1. Ge3Ga2Te6 (R-3m, no. 166): TASK electronic density of states near the Fermi level (within about 0.4 eV) 0.298 states/eV per atom
2. NiAs-type ScTe (P63/mmc): MS1 atomic volume 26 Å3/atom